DFT results

Compound  Space group  System  Method  Result  experimental value
monoclinic Cd3Be2STe4  Cm  -  HSE  theoretical smallest direct gap 1.991 eV  -
trigonal Sc2In3BN6  P3m1  -  HSE  theoretical smallest direct gap 1.784 eV; hole conductivity effective mass (directional harmonic mean) 1.276 m₀  -
trigonal Cd5ZnSSe5  P3m1  -  GW (G0W0 from r²SCAN)  theoretical smallest direct gap 1.588 eV  -
C4Br4S3  P-1  at 3 GPa  GLLB-SC  theoretical smallest direct gap 2.536 eV  -
triclinic Tl2GeSe3  P-1  -  HSE  theoretical smallest direct gap 2.000 eV; hole conductivity effective mass (directional harmonic mean) 0.592 m₀  band gap 1.7 eV (triclinic)
hexagonal GaB2As3  P63mc  (0001) biaxial strain, ε = -1%  HSE  theoretical smallest direct gap 1.007 eV  -
ZnCd5Se3Te3  Pm  -  HSE  theoretical smallest direct gap 1.004 eV  -
orthorhombic CS2 (carbon disulfide)  Pbcn  -  r²SCAN+D3(BJ)  theoretical smallest direct gap 3.164 eV  -
tetragonal LiAgAlInS4  I-4  [001], [100] shear strain component = +1.5%  DD-r²SCANH  theoretical smallest direct gap 3.733 eV  -
trigonal Cd3Hg5S4Se4  P3m1  -  HSE  theoretical smallest direct gap 0.299 eV  -
InGa2Al2P5  I-4m2  -3% biaxial strain in the (001) plane  r²SCAN+rVV10  theoretical smallest direct gap 1.705 eV  -
hexagonal SrNiO3 (strontium nickelate)  P63mc  (11-20) biaxial strain, ε = -0.75%  HSE  theoretical smallest direct gap 3.236 eV; strain energy Es 1.043 meV/atom; mean in-plane stress σ∥ (positive = tensile) -1.618 GPa  -
tetragonal CsAuSe2  P4/mbm  at 1 GPa  evGW0@r²SCAN  theoretical smallest direct gap 2.705 eV  -
Rb3NaAu2Sb2  Pm  -  DSH  theoretical smallest direct gap 1.679 eV  -
tetragonal CsNaOsO4  I-4  -  SCAN+rVV10  theoretical smallest direct gap 1.385 eV  -
cubic K3TeO4F  P-43m  -  HSE  theoretical smallest direct gap 5.133 eV  -